PBEsol on HSE06 geometries run on wurtzite AlN (space group P6₃mc), Mo_Al defect, charge +2, spin 1/2, about Cs symmetry, nucleus: Al with 4 N at 1.86 to 1.94 Å, 3.21 Å from the atom with the most spin, mean of 2 alike (remark: the isotropic part lacks core polarization) finished: ²⁷Al isotropic hyperfine coupling constant = 21.7 MHz, ²⁷Al anisotropic hyperfine constant b (A∥ = a + 2b) = 2.07 MHz
r2SCAN on HSE06 geometries run on theta-Al₂O₃, v_Al–N_O pair, charge -1, spin 1/2, on the Al site with 4 O at a mean 1.77 Å and the O site with 3 Al at a mean 1.79 Å, about C1 symmetry, nucleus: Al with 3 O at 1.74 to 1.78 Å and 1 N at 1.89 Å, 1.89 Å from the atom with the most spin (remark: this charge is never the stable one; the isotropic part lacks core polarization) finished: ²⁷Al isotropic hyperfine coupling constant = -17.7 MHz, ²⁷Al anisotropic hyperfine constant b (A∥ = a + 2b) = 2.20 MHz